Calculated properties

the gas-phase reaction BEt3 + H2S → BEt2(SH) + C2H6 was studied in PBE0-D3(BJ) (remark: not checked against measurements; the barrier from the reactants' complex may be much higher), where its activation enthalpy at 298 K (one step, from separated reactants) equals 61.5 kJ/mol and its activation entropy at 298 K and 1 bar (one step, from separated reactants) equals -162 J/(mol K). Within PBE0-D3(BJ), the gas-phase reaction InMe2(OtBu) → InMe2(OH) + Me2C=CH2 (remark: not checked against measurements) is found to have an activation enthalpy at 298 K (one step) of 240.6 kJ/mol and an activation entropy at 298 K and 1 bar (one step) of 11 J/(mol K). the gas-phase reaction SiMe(OMe)3 + NH3 → SiMe(NH2)(OMe)2 + MeOH was studied in ωB97M-V//PBE0-D3(BJ) (remark: not checked against measurements; the barrier from the reactants' complex may be much higher), where its activation enthalpy at 298 K (one step, from separated reactants) equals 121.9 kJ/mol, its Gibbs energy of activation at 298 K and 1 bar (one step, from separated reactants) equals 174 kJ/mol, its Gibbs energy of activation at 500 K and 1 bar (one step, from separated reactants) equals 207 kJ/mol and its Gibbs energy of activation at 700 K and 1 bar (one step, from separated reactants) equals 239 kJ/mol. the gas-phase reaction Mg(nPr)2 → MgH(nPr) + propene was studied in CCSD(T)//PBE0-D3(BJ) (remark: not checked against measurements), where its activation enthalpy at 298 K (one step) equals 131.0 kJ/mol. the gas-phase reaction Cd(OEt)2 → Cd(OH)(OEt) + C2H4 was studied in CCSD(T)//PBE0-D3(BJ) (remark: not checked against measurements), where its activation enthalpy at 298 K (one step) equals 242.5 kJ/mol. the gas-phase oxidative addition Pt(CH3)2(cod) + NH3 → PtH(CH3)2(NH2)(cod) (cod: 1,5-cyclooctadiene) was studied in PW6B95-D3(BJ)//ωB97X-D3(BJ) (remark: the same calculation in ωB97M-V missed its lab check on activation energies), where its activation enthalpy at 298 K (from separated reactants, singlet path) equals 200.5 kJ/mol. Within CCSD(T)//ωB97X-D3(BJ), the gas-phase silylation MoO2Cl2 + SiH4 → MoO2(SiH3)Cl + HCl (remark: not checked against measurements; its basis overbinds saddles with such heavy atoms, so the barrier is probably too low) is found to have an activation enthalpy at 298 K (from separated reactants, singlet path) of 161.5 kJ/mol. the gas-phase ligand exchange WH2Cp2 + AlCl3 → WHCp2Cl + AlHCl2 was studied in PBE0-D3(BJ)//ωB97X-D3(BJ) (remark: not checked against measurements; the saddle lies below the separated products), where its activation enthalpy at 298 K (from separated reactants, singlet path) equals 29.7 kJ/mol. Within PW6B95-D3(BJ)//ωB97X-D3(BJ), the gas-phase protolysis NiCp2 + HI → NiCpI + CpH (remark: the same calculation in ωB97M-V missed its lab check on activation energies) is found to have an activation enthalpy at 298 K (from separated reactants, triplet path) of 64.6 kJ/mol. the insertion reaction SiBr4 + SiCl2 → SiBr3SiBrCl2 in the gas phase was studied in CCSD(T)//ωB97X-D3(BJ) (remark: the same calculation in ωB97M-V missed its lab check on activation energies; its basis overbinds saddles with such heavy atoms, so the barrier is probably too low), where its activation enthalpy at 298 K (from separated reactants, singlet path) equals 45.1 kJ/mol. the gas-phase reaction SiCl(CH3)3 + SiH3NHSiH3 → Si(CH3)3(N(SiH3)2) + HCl (second reactant: a molecular model of an imide bridge; surface modeled: silicon nitride) was studied in CCSD(T)//ωB97X-D3(BJ) (remark: not checked against measurements), where its activation enthalpy at 298 K (from separated reactants, singlet path) equals 123.6 kJ/mol. Within PW6B95-D3(BJ)//ωB97X-D3(BJ), the protolytic ligand substitution of NbF5(g) with (CH3)2NNH2(g) that produces Nb(CH3N(CH3)NH)F4(g) and releases HF(g) (remark: the same calculation in ωB97M-V missed its lab check on activation energies; the saddle lies below the separated products) is found to have an activation enthalpy at 298 K (from separated reactants, singlet path) of -4.5 kJ/mol. the gas-phase ligand exchange GeCl4 + Al(N(CH3)2)3 → GeCl3N(CH3)2 + Al(N(CH3)2)2Cl was studied in PW6B95-D3(BJ)//ωB97X-D3(BJ) (remark: not checked against measurements), where its activation enthalpy at 298 K (from separated reactants, singlet path) equals -7.7 kJ/mol. the gas-phase reaction GeBr4 + NH3 → GeBr3(NH2) + HBr was studied in ωB97M-V//PBE0-D3(BJ) (remark: not checked against measurements; the barrier from the reactants' complex may be much higher), where its activation enthalpy at 298 K (one step, from separated reactants) equals 65.8 kJ/mol, its Gibbs energy of activation at 298 K and 1 bar (one step, from separated reactants) equals 108 kJ/mol, its Gibbs energy of activation at 500 K and 1 bar (one step, from separated reactants) equals 138 kJ/mol and its Gibbs energy of activation at 700 K and 1 bar (one step, from separated reactants) equals 168 kJ/mol. Within ωB97M-V//PBE0-D3(BJ), the gas-phase reaction BiEt3 → BiHEt2 + C2H4 (remark: not checked against measurements) is found to have an activation enthalpy at 298 K (one step) of 236.7 kJ/mol, a Gibbs energy of activation at 298 K and 1 bar (one step) of 235 kJ/mol, a Gibbs energy of activation at 500 K and 1 bar (one step) of 234 kJ/mol and a Gibbs energy of activation at 700 K and 1 bar (one step) of 232 kJ/mol. Within ωB97M(2)//PBE0-D3(BJ), the gas-phase reaction MoCpMe(CO)3 + H2 → MoCpH(CO)3 + CH4 (remark: not checked against measurements; oxidative addition wasn't searched) is found to have an activation enthalpy at 298 K (one step, from separated reactants) of 204.6 kJ/mol. the gas-phase reaction Si(CH3)3(N(CH3)2) + Si(NH2)4 → Si(CH3)3(NHSi(NH2)3) + HN(CH3)2 (second reactant: a molecular model of an amino group; surface modeled: silicon nitride) was studied in r²SCAN-D4//ωB97X-D3(BJ) (remark: not checked against measurements), where its activation enthalpy at 298 K (from separated reactants, singlet path) equals 118.2 kJ/mol. Within r²SCAN-D4//ωB97X-D3(BJ), the gas-phase protolysis CoCp(CO)2 + CH3OH → Co(CH3O)(CO)2 + CpH (remark: the same calculation in ωB97M-V missed its lab check on activation energies; the saddle lies below the separated products) is found to have an activation enthalpy at 298 K (from separated reactants, triplet path) of 129.8 kJ/mol. the gas-phase abstraction Ga(CH3)3 + OH → Ga(CH2)(CH3)2 + H2O was studied in ωB97M-V//ωB97X-D3(BJ) (remark: this method missed its lab check on activation energies), where its activation enthalpy at 298 K (from separated reactants, doublet path) equals -51.2 kJ/mol. Within CCSD(T)//PBE0-D3(BJ), the gas-phase reaction SnMe3(NEtMe) → SnHMe3 + MeN=CHMe (remark: not checked against measurements) is found to have an activation enthalpy at 298 K (one step) of 245.9 kJ/mol. the insertion reaction SiH2Cl2 + SiCl2 → SiHCl2SiHCl2 in the gas phase was studied in PBE0-D3(BJ)//ωB97X-D3(BJ) (remark: the same calculation in ωB97M-V missed its lab check on activation energies), where its activation enthalpy at 298 K (from separated reactants, singlet path) equals 45.6 kJ/mol. the gas-phase reaction Se(NEt2)2 + H2O → Se(NEt2)(OH) + HNEt2 was studied in CCSD(T)//PBE0-D3(BJ) (remark: not checked against measurements; the barrier from the reactants' complex may be much higher), where its activation enthalpy at 298 K (one step, from separated reactants) equals 127.4 kJ/mol. the gas-phase reaction Rh(iPr-amd)3 + NH3 → Rh(NH2)(iPr-amd)2 + HiPr-amd (iPr-amd: N,N'-diisopropylacetamidinato) was studied in r²SCAN-D4//PBE0-D3(BJ) (remark: not checked against measurements; the saddle lies below the separated products; the barrier from the reactants' complex may be much higher), where its activation enthalpy at 298 K (one step, from separated reactants) equals -3.1 kJ/mol. Within r²SCAN-D4//ωB97X-D3(BJ), the gas-phase ligand exchange TiBr4 + SiH2I2 → TiBr3I + SiH2BrI (remark: not checked against measurements) is found to have an activation enthalpy at 298 K (from separated reactants, singlet path) of 101.1 kJ/mol. Within r²SCAN-D4//PBE0-D3(BJ), the gas-phase reaction SiH2I2 + HF → SiHFI2 + H2 (remark: not checked against measurements; the barrier from the reactants' complex may be much higher) is found to have an activation enthalpy at 298 K (one step, from separated reactants) of 110.4 kJ/mol. the gas-phase reaction Al(NMe2)3 + H2S → Al(NMe2)2(SH) + HNMe2 was studied in r²SCAN-D4//PBE0-D3(BJ) (remark: not checked against measurements; the reactants first form a complex; the barrier from the reactants' complex may be much higher), where its activation enthalpy at 298 K (one step, from separated reactants) equals -25.0 kJ/mol. the gas-phase reaction In(NMe2)3 + H2S → In(NMe2)2(SH) + HNMe2 was studied in CCSD(T)//ωB97M-V (remark: not checked against measurements; the reactants first form a complex; the barrier from the reactants' complex may be much higher), where its activation enthalpy at 298 K (one step, from separated reactants) equals -30.9 kJ/mol. Within CCSD(T)//PBE0-D3(BJ), the gas-phase reaction Mg(OEt)2 + H2O → Mg(OH)(OEt) + EtOH (remark: not checked against measurements; the saddle lies below the separated products; the reactants first form a complex; the barrier from the reactants' complex may be much higher) is found to have an activation enthalpy at 298 K (one step, from separated reactants) of -78.8 kJ/mol. Within ωB97M-V//PBE0-D3(BJ), the gas-phase reaction Sb(NiPr2)3 → SbH(NiPr2)2 + iPrN=CMe2 (remark: not checked against measurements) is found to have an activation enthalpy at 298 K (one step) of 231.7 kJ/mol, a Gibbs energy of activation at 298 K and 1 bar (one step) of 230 kJ/mol, a Gibbs energy of activation at 500 K and 1 bar (one step) of 230 kJ/mol and a Gibbs energy of activation at 700 K and 1 bar (one step) of 229 kJ/mol. Within PBE0-D3(BJ), the gas-phase reaction PH2(NEt2) → PH2(NHEt) + C2H4 (remark: not checked against measurements) is found to have an activation enthalpy at 298 K (one step) of 277.9 kJ/mol and an activation entropy at 298 K and 1 bar (one step) of -2 J/(mol K). Within PBE0-D3(BJ), the gas-phase reaction MoF5 + SiH4 → MoHF4 + SiH3F (remark: not checked against measurements) is found to have an activation enthalpy at 298 K (one step, from separated reactants) of 44.4 kJ/mol and an activation entropy at 298 K and 1 bar (one step, from separated reactants) of -151 J/(mol K). the gas-phase reaction Si(CH3)3(NHSi(CH3)3) + SiH(OSiH3)3 → SiH(CH3)3 + Si(CH3)3(NHSi(OSiH3)3) (second reactant: a molecular model of a hydride; surface modeled: silica) was studied in ωB97M-V//ωB97X-D3(BJ) (remark: not checked against measurements), where its activation enthalpy at 298 K (from separated reactants, singlet path) equals 122.7 kJ/mol.